Mg<sub>5</sub>Y<sub>3</sub> in #65, Ca<sub>Mg</sub> (site 3 of 3), 1 of 20 replaced
functional: SevenNet-l3i5 (machine-learned potential)
substitution energy E<sub>sub</sub>: 0.78 eV

SnSb<sub>11</sub> in #156, Ga<sub>Sn</sub>, 1 of 4 replaced
functional: r²SCAN
substitution energy E<sub>sub</sub>: 0.27 eV

CaTi2O4-type magnesium aluminum oxide, Cd<sub>Mg</sub>, 1 of 6 replaced
functional: SCAN+rVV10
remark: doubtful: it includes the strain energy of another functional's geometry
substitution energy E<sub>sub</sub>: 4.49 eV

ZrTi<sub>3</sub>V<sub>2</sub>C<sub>6</sub> in #12, Pb<sub>V</sub>, 1 of 6 replaced
functional: DFT-LDA
remark: doubtful: it includes the strain energy of another functional's geometry
substitution energy E<sub>sub</sub>: 8.54 eV

Sr<sub>2</sub>Ti<sub>3</sub>O<sub>8</sub> in #12, Ta<sub>Ti</sub> (site 2 of 2), 1 of 6 replaced
functional: r²SCAN
substitution energy E<sub>sub</sub>: 1.12 eV

LiNbO3-type magnesium metatitanate in #161, Zr<sub>Ti</sub>, 1 of 8 replaced
functional: GGA-PBEsol
substitution energy E<sub>sub</sub>: -0.59 eV

C15 uranium dialuminide, Sc<sub>U</sub>, 1 of 8 replaced
functional: GGA-PBEsol
substitution energy E<sub>sub</sub>: -0.95 eV

Ca<sub>2</sub>PdAl<sub>3</sub> in #166, In<sub>Al</sub>, 1 of 12 replaced
functional: GGA-PBEsol
substitution energy E<sub>sub</sub>: 0.05 eV

Pt<sub>3</sub>Cu<sub>5</sub> in #65, Cd<sub>Cu</sub> (site 1 of 3), 1 of 20 replaced
functional: PET-MAD-S 1.6 (machine-learned potential)
substitution energy E<sub>sub</sub>: -0.05 eV

BaLaAl<sub>2</sub>Ge<sub>2</sub> in #164, Ni<sub>Al</sub>, 1 of 8 replaced
functional: GGA-PBEsol
remark: doubtful
substitution energy E<sub>sub</sub>: -0.32 eV

Cu<sub>3</sub>Nb<sub>2</sub>O<sub>8</sub> in #2, vanadium dopant on a Nb site, 1 of 4 replaced
functional: GGA-PBEsol
remark: not the ground state
substitution energy E<sub>sub</sub>: 1.21 eV

HfTaC<sub>2</sub> in #156, Nb<sub>Hf</sub> (site 1 of 3), 1 of 9 replaced
functional: GGA-PBEsol
remark: doubtful
substitution energy E<sub>sub</sub>: 0.77 eV

In<sub>4</sub>Sn in #12, Al<sub>Sn</sub>, 1 of 6 replaced
functional: PET-OMat-S (machine-learned potential)
remark: doubtful: it relaxed to a cell whose proportions differ from the given one's by over 8%
substitution energy E<sub>sub</sub>: 0.39 eV

In<sub>5</sub>Ga<sub>3</sub>Se<sub>4</sub>S<sub>4</sub> in #1, Sb<sub>Se</sub> (site 2 of 4), 1 of 8 replaced
functional: DFT-LDA
remark: doubtful: it includes the strain energy of another functional's geometry
substitution energy E<sub>sub</sub>: 1.85 eV

MnRu<sub>2</sub>As in #225, Au<sub>Ru</sub>, 1 of 16 replaced
functional: SevenNet-l3i5 (machine-learned potential)
substitution energy E<sub>sub</sub>: 1.95 eV

Mg<sub>2</sub>Sc<sub>6</sub>CO in #225, Cd<sub>Mg</sub>, 1 of 6 replaced
functional: r²SCAN
substitution energy E<sub>sub</sub>: -0.95 eV

infinite-layer CaCuO<sub>2</sub>, Nb<sub>Ca</sub>, 1 of 8 replaced
functional: GGA-PBEsol
remark: doubtful
substitution energy E<sub>sub</sub>: 0.33 eV

PtPdCuSn in #119, Mn<sub>Pt</sub>, 1 of 8 replaced
functional: r²SCAN
substitution energy E<sub>sub</sub>: 0.75 eV

Ag3Br2Cl2 in P-1, I substituting for Br, 1 in 10
functional: PET-MAD-S 1.6 (machine-learned potential)
substitution energy E<sub>sub</sub>: 0.20 eV

Mn<sub>2</sub>FeGaC in #10, B<sub>C</sub>, 1 of 6 replaced
functional: HSE
remark: doubtful: it includes the strain energy of another functional's geometry
substitution energy E<sub>sub</sub>: 0.00 eV

Cu<sub>5</sub>In in #65, Zn<sub>Cu</sub> (site 1 of 3), 1 of 30 replaced
functional: GGA-PBEsol
substitution energy E<sub>sub</sub>: 0.02 eV

C15 TaV<sub>2</sub> in #227, Nb<sub>V</sub>, 1 of 16 replaced
functional: AM05
remark: doubtful: it includes the strain energy of another functional's geometry
substitution energy E<sub>sub</sub>: 0.41 eV

Ti in C2/m, Ta substituting for Ti (site 1 of 2), 1 in 36
functional: OFR2
remark: doubtful: it includes the strain energy of another functional's geometry
substitution energy E<sub>sub</sub>: 0.21 eV

D03 Cu<sub>3</sub>Al, Hf<sub>Al</sub>, 1 of 8 replaced
functional: r²SCAN
substitution energy E<sub>sub</sub>: 1.14 eV

Y<sub>2</sub>ZrSb<sub>3</sub> in #139, Bi<sub>Sb</sub> (next to 2 Y and 4 Zr), 1 of 15 replaced
functional: PET-OMat-S (machine-learned potential)
substitution energy E<sub>sub</sub>: 0.55 eV

ZrNbTe4 in P-3m1, Cr substituting for Nb, 1 in 4
functional: rVV10
substitution energy E<sub>sub</sub>: 0.74 eV

alpha-gadolinium sesquisulfide, Se<sub>S</sub> (site 3 of 3), 1 of 24 replaced
functional: PET-OMat-S+D3(BJ) (machine-learned potential)
substitution energy E<sub>sub</sub>: 0.68 eV

Ti<sub>3</sub>Co<sub>4</sub>Zn in #166, Mn<sub>Ti</sub> (14-fold site), 1 of 12 replaced
functional: r²SCAN+rVV10
remark: doubtful: it includes the strain energy of another functional's geometry
substitution energy E<sub>sub</sub>: 0.54 eV

Ta<sub>2</sub>Ru<sub>3</sub>Co<sub>3</sub> in #115, Nb<sub>Ta</sub> (next to 8 Co and 4 Ru), 1 of 8 replaced
functional: rev-vdW-DF2
remark: doubtful: it includes the strain energy of another functional's geometry
substitution energy E<sub>sub</sub>: 0.36 eV

fergusonite yttrium niobate in #15, Na<sub>Nb</sub>, 1 of 4 replaced
functional: AM05
remark: doubtful: it includes the strain energy of another functional's geometry
substitution energy E<sub>sub</sub>: 11.97 eV

Rb<sub>5</sub>AgAs<sub>2</sub> in #166, Sn<sub>As</sub>, 1 of 8 replaced
functional: DFT-LDA
remark: doubtful: it includes the strain energy of another functional's geometry
substitution energy E<sub>sub</sub>: 1.35 eV

BaNi2Ge in P63/mmc, As substituting for Ge, 1 in 8
functional: GGA-PBEsol
substitution energy E<sub>sub</sub>: -0.34 eV